First-principles data

ωB97M-V/SMD//B3LYP-D4 with 12 explicit outer waters predicts that the [V(C5H7O2)(H2O)4]²⁺ complex in water (octahedral, triplet, ligand bound by 2 carbonyl O; ligand, in any protonation state: acetylacetonate) has a total intrinsic atomic orbital charge on the outer waters of 0.60 e.
ωB97M-V/SMD//B3LYP-D4 with 12 explicit outer waters gives aqueous [Ga(C10H8N2)(H2O)4]³⁺ (octahedral, singlet, ligand bound by 2 ring N; ligand, in any protonation state: 2,2′-bipyridine) a total intrinsic atomic orbital charge on the outer waters of 0.77 e.
ωB97M-V/SMD//B3LYP-D4 with 12 explicit outer waters predicts that Ce(C6H4O2)2(H2O)4⁻ (aq) (dodecahedral, doublet, ligand bound by 4 phenolic O; ligand, in any protonation state: catecholate) has a total intrinsic atomic orbital charge on the outer waters of -0.41 e.
ωB97M-V/SMD//B3LYP-D4 with 12 explicit outer waters gives the [Cu(C6H15NO3)(H2O)]²⁺ complex in water (trigonal bipyramidal, doublet, ligand bound by 3 alcohol OH and 1 amine N, protonated at coordinated alcohol O ×3; ligand, in any protonation state: triethanolamine) a total intrinsic atomic orbital charge on the outer waters of 0.38 e.
ωB97M-V/SMD//B3LYP-D4 with 12 explicit outer waters predicts that aqueous [Co(C6H15NO3)(H2O)2]²⁺ (octahedral, quartet, ligand bound by 3 alcohol OH and 1 amine N, protonated at coordinated alcohol O ×3; ligand, in any protonation state: triethanolamine) has a total intrinsic atomic orbital charge on the outer waters of 0.44 e.
ωB97M-V/SMD//B3LYP-D4 with 12 explicit outer waters predicts that aqueous [Zr(C5H7O2)2(H2O)4]²⁺ (square antiprismatic, singlet, ligand bound by 4 carbonyl O; ligand, in any protonation state: acetylacetonate) has a total intrinsic atomic orbital charge on the outer waters of 0.58 e.
ωB97M-V/SMD//B3LYP-D4 with 12 explicit outer waters predicts that Co(C10H12N2O8)⁻ (aq) (octahedral, singlet, ligand bound by 2 amine N and 4 carboxyl O; ligand, in any protonation state: ethylenediaminetetraacetate) has a total intrinsic atomic orbital charge on the outer waters of -0.50 e.
ωB97M-V/SMD//B3LYP-D4 with 12 explicit outer waters gives [SrBr(H2O)7]+ in aqueous media (square antiprism, S = 0) a total intrinsic atomic orbital charge on the outer waters of 0.34 e.
ωB97M-V/SMD//B3LYP-D4 with 12 explicit outer waters predicts that the [Rh(NH3)5(H2O)]3+ cation in aqueous media (oct., spin mult. 1) has a total intrinsic atomic orbital charge on the outer waters of 0.50 e.
ωB97M-V/SMD//B3LYP-D4 with 12 explicit outer waters gives [Mn(C2HO4)(H2O)4]+ in aqueous media (octahedral, sextet, ligand bound by 2 carboxyl O, protonated at carboxyl O; ligand, in any protonation state: oxalate) a total intrinsic atomic orbital charge on the outer waters of 0.44 e.
ωB97M-V/SMD//B3LYP-D4 with 12 explicit outer waters gives Y(C6H4O7)(H2O)5⁻ (aq) (dodecahedral, singlet, ligand bound by 1 alcohol O and 2 carboxyl O; ligand, in any protonation state: citrate) a total intrinsic atomic orbital charge on the outer waters of -0.32 e.
ωB97M-V/SMD//B3LYP-D4 with 12 explicit outer waters predicts that aqueous [Ce(C5H7O2)(OH)(H2O)6]²⁺ (tricapped trigonal prismatic, singlet, ligand bound by 2 carbonyl O; ligand, in any protonation state: acetylacetonate) has a total intrinsic atomic orbital charge on the outer waters of 0.38 e.